Simulation summary

bare W(110) surface, reaction MoCl5 → MoCl5* (between the inhibitors) at a full inhibitor layer of ethanol (bound by EtOH → C2H5O* + ½ H2; 6.7 per nm²), cell footprint 1.48 nm², gas pressure set to 10 Pa / transition-state theory on optB88-vdW//r²SCAN+rVV10 (remark: not checked against measurements; each molecule is taken to wait as the bound ion; from a constrained structure, not a true saddle; the adsorbed precursor is ionized, so this holds only at about one per cell; the inhibitors move aside, over an unknown barrier; the top may be a constrained point on the way into the layer; with estimated vibrations) / common logarithm of the forward reaction rate coefficient (per second, from the adsorbed state) at 400 °C -1.4
a-Si3N4 with an areal density of 4.3 per nm² for NH2 and 4.3 per nm² for NH, reaction N-H* + Mo(cht)(CO)3 → N-Mo(CO)3(cht·H)* (Mo(cht)(CO)3 = tricarbonyl(cycloheptatriene)molybdenum), cell footprint 1.16 nm², gas pressure set to 10 Pa / transition-state theory on rev-vdW-DF2//r²SCAN+rVV10 (remark: this method missed its lab check on sticking probabilities; a higher saddle may lie on the way; a lower path may exist; its edge-sharing tetrahedra may be unusually reactive; one patch of a glass that a learned potential made; the slab has a lower form; with estimated vibrations) / common logarithm of the forward reaction rate coefficient (per second, from the adsorbed state) at 250 °C -3.6
amorphous Al2O3 surface bearing 7.2 OH groups per nm², reaction [CHO2]* + MoO2Cl2 → Cl* + [CHO2]MoO2Cl* at a full inhibitor layer of HCOOH (bound by HCOOH + OH* → CHO2* + H2O; 4.5 per nm²), cell footprint 1.11 nm², gas pressure set to 10 Pa / transition-state theory on HSE06-D3(BJ)//r²SCAN+rVV10 (remark: not checked against measurements; an unconfirmed saddle; one patch of a glass that a learned potential made; the slab has a lower form; with estimated vibrations) / common logarithm of the forward reaction rate coefficient (per second, from the adsorbed state) at 400 °C 1.2
bare Ru(0001) surface, reaction [C5HF6O2]* + Ru(EtCp)2 → EtCp* + [C5HF6O2]Ru(EtCp)* (Ru(EtCp)2 = bis(ethylcyclopentadienyl)ruthenium) at a full inhibitor layer of hexafluoroacetylacetone (enol) (bound by Hhfac → C5HO2F6* + ½ H2; 2.5 per nm²), cell footprint 1.57 nm², gas pressure set to 10 Pa / transition-state theory on rev-vdW-DF2//r²SCAN+rVV10 (remark: not checked against measurements; from a constrained structure, not a true saddle; its electronic state is in doubt; with estimated vibrations) / common logarithm of the forward reaction rate coefficient (per second, from the adsorbed state) at 250 °C -46.7